Ge(111) with every top Ge atom bearing a single F, etch step (*Ge)3GeF + Cl2(g) → (*Ge)2GeClF + *GeCl (Cl2 breaking the Ge-Ge back bond), 1.25 nm² cell / r2SCAN+rVV10 (remark: a ligand bridges two atoms, which the equation doesn't show; other bonds change too) / ΔZPE of reaction (separated reactants → product) 0.02 eV
hydroxylated wurtzite ZnO(0001) with 5.6×10¹⁴ cm⁻² bridging OH groups, reaction OH* + EtOH → OEt* + H2O (surface group's replacement), 1.08 nm² cell / r2SCAN+rVV10 (remark: the polar slab has an unscreened field; the product isn't quite the equation's) / ΔZPE of reaction (separated reactants → separated products) -0.08 eV
β-Si3N4(0001) slab capped with 6.0 NH2/nm² and 6.0 NH/nm², etch step (*N)2(*NH)Ti(NH2) + HCl(g) → (*N)2(*NH)TiCl + NH3(g) (HCl replacing NH2; Ti in place of the reacting Si atom), 1.50 nm² cell / r2SCAN+rVV10 / ΔZPE of reaction (isolated reactants to isolated products) 0.11 eV
ZnF2(110) with one added ZnF2 unit, ligand transfer F* + SiCl4 → Cl* + SiFCl3, which hands Cl to the added Zn atom (originally bonded to 5 F), 1.65 nm² cell / r2SCAN+rVV10 (remark: the product has a lower form) / ΔZPE of reaction (separated reactants → separated products) 0.00 eV
amorphous Si28B24N54C8H10 cell representing SiBCN with 8 at.% H, reaction Si-N + HBr → Si-Br + H-N of one molecule with one Si-N bond, at one 1.66 Å bond picked as typical, with the attacked Si bonded to 3 N and 1 C, and the leaving N to 1 B and 1 Si at an angle of 144° to the bond / r2SCAN+rVV10 (remark: the glass is a bond-switching model; other bonds change too; this glass's gap and easiest reactions may be those of defects; the molecule splits at another bond first; the attacked bond doesn't fully break) / zero-point energy correction to the reaction energy (relative to the free gas and the empty glass) 0.19 eV
ScF3(100) at its fivefold site, ligand transfer F* + TiCl4 → Cl* + TiFCl3, which hands Cl to a top Sc atom (originally bonded to 5 F; already with 1 Cl in place of as many F), 1.62 nm² cell / r2SCAN+rVV10 (remark: other bonds change too) / ΔZPE of reaction (separated reactants → separated products) 0.01 eV
bare (110)-oriented In0.5Ga0.5As substrate, etch step *InF + HF(g) → *InF-F + H (on 1 As) (HF splitting its H-F bond; once the site has reacted with 1 HF), 1.46 nm² cell / r2SCAN+rVV10 (remark: other bonds change too; the alloy is an ordered stand-in; the product isn't quite the equation's) / ΔZPE of reaction, from isolated reactants to product -0.01 eV
Y2O3 glass, reaction Y-O + HCl → Y-Cl + H-O of one molecule with one Y-O bond, at one 2.32 Å bond picked for a low transition state, with the attacked Y bonded to 6 O, and the leaving O to 3 Y at angles of 96° and 131° to the bond / r2SCAN+rVV10 (remark: a learned potential made the glass; other bonds change too; the molecule falls apart with no barrier) / zero-point energy correction to the reaction energy (relative to the free gas and the empty glass) 0.16 eV